DFT results

According to PET-OMat-S (machine-learned potential), orthorhombic TaRu<sub>3</sub>Al<sub>2</sub> (space group Cmmm) has a G<sub>VRH</sub> of 116.1 GPa, a Hill-averaged Young's modulus of 296.0 GPa, a ν (Hill average) of 0.275, a polycrystalline longitudinal sound velocity of 6.014 km/s, an aggregate shear-wave velocity V<sub>S</sub> of 3.350 km/s and a θ<sub>D</sub> from the mean sound velocity of 456.5 K. According to r²SCAN, tetragonal Pt<sub>2</sub>CuIn (space group I4/mmm) has a crystal density of 15.31 g/cc, an average nearest-neighbour interatomic distance of 2.759 angstrom, a unit cell dimension a of 4.065 angstrom, a c of 7.462 angstrom and an average of the 12 shortest interatomic distances from the In site of 2.797 angstrom. According to r²SCAN, tetragonal Sr<sub>2</sub>AlO<sub>4</sub> (space group I4/mmm) (remark: doubtful) has an electrical resistivity at 300 K of 99.0 micro-ohm cm. According to optB88-vdW, Zr2S (space group Cmcm) has a density of states within about 0.4 eV of the Fermi energy of 0.575 states/eV per atom. At the PET-OMat-S (machine-learned potential) level, tetragonal Mg<sub>6</sub>LaTi (space group P4/mmm) (remark: not the ground state) shows an incompressibility of 43 GPa. According to r²SCAN, MgGaAlSe3Te (space group P1) has a CBM effective mass of 0.24 mₑ. According to SOGGA, monoclinic LaHf<sub>2</sub>Cd<sub>3</sub>In<sub>6</sub> (space group C2/m) has a ΔE<sub>f</sub> of -0.26 eV/atom. At the MACE-MPA-0 (machine-learned potential) level, monoclinic Pb<sub>2</sub>WO<sub>5</sub> (space group C2/c) shows a volume of 16.0 Å3/atom. At the vdW-DF2 level, tetragonal LaAgOSe (space group P4/nmm) (uniaxial strain ∥ [001]: +1%) shows a lowest zone-center optical phonon frequency (negative if imaginary) of 13.02 cm⁻¹. At the optB88-vdW level, Ga5P3Se3 (space group Pmm2) shows a computed energy gap of 0.62 eV. According to PBEsol+D3, tetragonal Ba<sub>2</sub>Al<sub>4</sub>Si<sub>3</sub>Ge (space group P-4m2) has a ΔE<sub>f</sub> of -0.32 eV/atom. According to optB86b-vdW, monoclinic Rb<sub>2</sub>PdHg<sub>2</sub>Cl<sub>8</sub> (space group C2/m) (remark: doubtful: it includes the strain energy of another functional's geometry) has a ΔE<sub>f</sub> of -1.20 eV/atom.